Calculated properties

La3GaSe6 [Cmc21] was studied in r2SCAN meta-GGA, where its ion-clamped dielectric constant (r²SCAN) equals 6.56.
The (310) surface of Ta4Nb4Ru [I4/mmm] was studied in r2SCAN meta-GGA, where its surface formation energy equals 2.8 J/m^2.
Within HSE06 hybrid DFT, Er2Ti2O7 [Fd-3m] is found to have a theoretical density of 7.18 g/cm3 and an energy relative to competing phases of 5 meV/atom. Experimentally, it has a density of 7000 kg/m³, or 7 g/cm³.
Within r2SCAN meta-GGA, the (20-21) surface of kappa-Mo4Hf9B is found to have a surface formation energy of 2.4 J/m^2.
Within r2SCAN meta-GGA, tetragonal lutetium bismuth oxide Lu2BiO2 [I4/mmm] is found to have a V/N of 19 Å3/atom.
The (010) surface of orthorhombic intermetallic La2Zn5Al [Cmcm] was studied in r²SCAN+rVV10, where its electron work function equals 3.0 eV.
Cs2GeCl6 [Fm-3m] was studied in r2SCAN meta-GGA, where its calculated minimum direct band gap equals 2.65 eV.
Within r²SCANh, rhombohedral TaCd16Bi8Sb7O48 [R3] is found to have a total magnetic moment per atom of 0.0 μB/atom.